Calculated properties

According to PET-MAD-S 1.6 (machine-learned potential), Rb2ZnGeSe4 in I-42m has a formation energy of -1.0 eV per atom.
Experimentally, unstrained HfO2 (amorphous) has a band gap of 5.7 eV (electron energy loss spectroscopy). According to DD-RSH-CAM, tetragonal hafnium oxide (+4.5% [001] uniaxial strain, lateral dimensions fixed) has a computed band gap of 7.4 eV.
At the r²SCAN+rVV10 level, monoclinic In$_3$Na$_3$Se$_2$S$_4$ in C2/m, no. 12 (remark: doubtful) shows a mean electron effective mass of 0.49 electron masses.
At the DFT (PBEsol) level, tetragonal Ru$_2$MoSc$_3$ in P4/mmm, no. 123 shows a density of states within about 0.2 eV of the Fermi level of 0.959 states/eV per atom, a shear modulus (Hill average) of 44.54 GPa, a Young's modulus (Hill average) of 120.8 GPa, an elastic constant C11 of 219.7 GPa, an elastic constant C12 of 122.8 GPa and an elastic constant C13 of 104.8 GPa.
According to MACE-MPA-0+D3(BJ) (machine-learned potential), orthorhombic Al$_3$Ga$_2$As$_3$Sb$_2$ in Imm2, no. 44 ((001) in-plane biaxial strain of +3%) has a volume of 26 Å³ per atom.
At the HSE06 hybrid DFT level, orthorhombic ZnNiRuY$_2$ in Imm2, no. 44 shows an elastic Debye temperature of 272.0 K.
At the DFT (PBEsol) level, In2Ga2AsSb3 in Pmm2 (+2% biaxial strain in the (100) plane) shows a lowest optical phonon at the zone centre (negative if imaginary) of 38.65 cm⁻¹.
At the r2SCAN meta-GGA level, HfTiNbN3 in I4mm (remark: without LO-TO splitting) shows a highest zone-center phonon frequency of 653 cm⁻¹.
According to PBEsol+DMFT, trigonal V$_2$ZrS$_4$Se$_2$ in P-3m1, no. 164 ((0001) in-plane biaxial strain of -2.25%) has a largest lasting moment of a d shell in the paramagnet of 0.746 μB, a largest instantaneous moment of a d shell of 1.931 μB and a mass enhancement of the quasiparticles of 1.711.
According to PET-OMat-S (machine-learned potential), HfZrMn4 in F-43m (+0.5% uniaxial strain along [110]) (remark: without LO-TO splitting) has a highest zone-center phonon frequency of 310 cm⁻¹.
According to r2SCAN meta-GGA, hexagonal Zr$_3$C$_2$S in P6$_3$/mmc, no. 194 has a resistivity from phonons at 300 K (in the basal plane) of 15.75 μΩ cm, a resistivity from phonons at 300 K (along c) of 33.60 μΩ cm, an electron-phonon coupling constant λ of 0.181 and an electrons' mean free path at 300 K of 16.02 nm.
At the HSE06 hybrid DFT level, orthorhombic Al$_2$PtRu in Pmmm, no. 47 shows a formation energy of -1.1 eV per atom.